Computed values

compound	system	method	remark	energy of substitutional W paired with an Ir-site vacancy, relative to the lowest-energy W state there [eV]
W diffusion along the coincidence interface of Ir(111) with Ti-terminated TiN(111)	matched at 16:13 surface cells, rotated by 13.9°, TiN strained by 0.8% and 0.8%	r²SCAN	this method missed its lab check; an idealized interface; metastable, as the host can rebuild around the defect	1.22